In4Al3N2P5 (space group R3m) was studied in PET-OMat-S (machine-learned potential), where its minimum optical phonon frequency ω_min at the Γ point (imaginary modes negative) equals 33.32 1/cm. Ca4Zr3O10 (space group I4/mmm) was studied in rigid-ion Morse (force field), where its minimum optical phonon frequency ω_min at the Γ point (imaginary modes negative) equals -97.75 1/cm. Within r2SCAN+D3(BJ), C8H7BrO2Ru (space group P-1) (4 GPa) is found to have a minimum optical phonon frequency ω_min at the Γ point (imaginary modes negative) of 58.60 1/cm. Within PBEsol, Sr2NaAuO4 (space group P4/mmm) is found to have a minimum optical phonon frequency ω_min at the Γ point (imaginary modes negative) of 62.02 1/cm. Sc2TiAs3 (space group P-3m1) was studied in MACE-MPA-0 (machine-learned potential), where its minimum optical phonon frequency ω_min at the Γ point (imaginary modes negative) equals 117.8 1/cm. Zr4TiC2Se (space group P-6m2) was studied in PBEsol, where its minimum optical phonon frequency ω_min at the Γ point (imaginary modes negative) equals 82.10 1/cm. Within MACE-MPA-0 (machine-learned potential), strontium orthoplumbate (space group P21/c) is found to have a minimum optical phonon frequency ω_min at the Γ point (imaginary modes negative) of -82.05 1/cm. Within PBEsol, lithium hexafluoroantimonate (space group Fm-3m) is found to have a minimum optical phonon frequency ω_min at the Γ point (imaginary modes negative) of -49.83 1/cm. Sr4Ni3P (space group Pmm2) was studied in PET-OMat-S (machine-learned potential), where its minimum optical phonon frequency ω_min at the Γ point (imaginary modes negative) equals 48.68 1/cm. BaSrMgGa2P4 (space group Cm) was studied in SevenNet-l3i5 (machine-learned potential), where its minimum optical phonon frequency ω_min at the Γ point (imaginary modes negative) equals 58.12 1/cm. Within MACE-MPA-0 (machine-learned potential), Ca3GeSe4 (space group P4/mmm) is found to have a minimum optical phonon frequency ω_min at the Γ point (imaginary modes negative) of -106.3 1/cm. Within PBEsol, ordered In0.8Ga0.2N (space group I-4) is found to have a minimum optical phonon frequency ω_min at the Γ point (imaginary modes negative) of 121.0 1/cm. Gd2Cu2S5 (space group P42/m) was studied in r2SCAN, where its minimum optical phonon frequency ω_min at the Γ point (imaginary modes negative) equals 41.00 1/cm. Hf2NbSi2Ge (space group Cmmm) was studied in HSE06, where its minimum optical phonon frequency ω_min at the Γ point (imaginary modes negative) equals 28.91 1/cm. LuHgPb (space group P63/mmc) was studied in HSE06, where its minimum optical phonon frequency ω_min at the Γ point (imaginary modes negative) equals -37.79 1/cm. Within MACE-MPA-0 (machine-learned potential), Al6N2P3As (space group P3m1) is found to have a minimum optical phonon frequency ω_min at the Γ point (imaginary modes negative) of 52.28 1/cm. CaScCu2Ge2 (space group P-3m1) was studied in MACE-MPA-0 (machine-learned potential), where its minimum optical phonon frequency ω_min at the Γ point (imaginary modes negative) equals 57.07 1/cm. Within SevenNet-0 (machine-learned potential), LaYCN2O2 (space group P3m1) is found to have a minimum optical phonon frequency ω_min at the Γ point (imaginary modes negative) of 97.75 1/cm. Co3Ni3Ge2Si2 (space group Cm) was studied in PET-OMat-S (machine-learned potential), where its minimum optical phonon frequency ω_min at the Γ point (imaginary modes negative) equals 79.40 1/cm. Within PET-OMAD-S (machine-learned potential), MgCu2SiSe4 (space group I-42m) is found to have a minimum optical phonon frequency ω_min at the Γ point (imaginary modes negative) of 59.30 1/cm. Within r2SCAN+D3(BJ), SiH8 (space group I-4m2) is found to have a minimum optical phonon frequency ω_min at the Γ point (imaginary modes negative) of 62.51 1/cm. Within EAM (force field), NiPt2Cu4 (space group R3m) is found to have a minimum optical phonon frequency ω_min at the Γ point (imaginary modes negative) of 37.96 1/cm. Within HSE06, W2CrMn (space group Fm-3m) is found to have a minimum optical phonon frequency ω_min at the Γ point (imaginary modes negative) of 153.7 1/cm. Pd6Mg2B (space group Fm-3m) was studied in MACE-MPA-0 (machine-learned potential), where its minimum optical phonon frequency ω_min at the Γ point (imaginary modes negative) equals 67.32 1/cm. Within MACE-MPA-0 (machine-learned potential), Ba2La2O5 (space group P4/mmm) is found to have a minimum optical phonon frequency ω_min at the Γ point (imaginary modes negative) of -138.1 1/cm. C6H12N2S4 (space group P-1) was studied in PBEsol+D3(BJ), where its minimum optical phonon frequency ω_min at the Γ point (imaginary modes negative) equals 73.54 1/cm. Within BEEF-vdW, Cr3Au (space group Pm-3n) is found to have a minimum optical phonon frequency ω_min at the Γ point (imaginary modes negative) of 63.08 1/cm. Within vdW-DF3-opt2, LiCuSe (space group P63/mmc) is found to have a minimum optical phonon frequency ω_min at the Γ point (imaginary modes negative) of -65.57 1/cm. MgCdRh8Zn4Si2 (space group I4/mmm) was studied in PBEsol, where its minimum optical phonon frequency ω_min at the Γ point (imaginary modes negative) equals 58.74 1/cm. Mg5PdIn (space group P4/mmm) was studied in MACE-MPA-0 (machine-learned potential), where its minimum optical phonon frequency ω_min at the Γ point (imaginary modes negative) equals 83.08 1/cm. Y3Sc3C2 (space group C2/m) (C2/m site ordering, fraction of unlike pairs = 61%) was studied in PBEsol, where its minimum optical phonon frequency ω_min at the Γ point (imaginary modes negative) equals 77.78 1/cm. Within HSE06, V2CSb (space group P63/mmc) is found to have a minimum optical phonon frequency ω_min at the Γ point (imaginary modes negative) of 65.45 1/cm.